Calculated properties

PET-OMAD-S (machine-learned potential) predicts that Ti3MoSi4 (Pm) has an isotropic shear modulus μ (Hill approximation) of 106.7 GPa, a Young's modulus (Voigt–Reuss–Hill average) of 261.6 GPa and a ν (Hill average) of 0.226.
PET-OMAD-S (machine-learned potential) predicts that Ti3MoN2 (Imm2) has an isotropic shear modulus μ (Hill approximation) of 96.67 GPa, a Young's modulus (Voigt–Reuss–Hill average) of 248.4 GPa, a ν (Hill average) of 0.285, a longitudinal acoustic velocity (polycrystalline average) of 7.239 km s⁻¹, a S-wave velocity of the polycrystalline material of 3.971 km s⁻¹ and a Debye temperature from elastic constants of 574.4 K.